Simulation summary

a-SiO2 (4.1 OH/nm²), reaction O-H* + O-Ta(OEt)4* → (O)2Ta(OEt)3* + EtOH (later ligand exchange; following O-H* + Ta(OEt)5 → O-Ta(OEt)4* + EtOH; the grafted Ta is bonded to one O and one OH of the surface), calculated in a cell of 1.45 square nanometers by r2SCAN+rVV10 (remark: one patch of a glass that a learned potential made; charges from the smooth valence density) -> q_Bader(reacting H) at the TS 0.65 e, q_Bader(reacting Ta) at the TS 2.95 e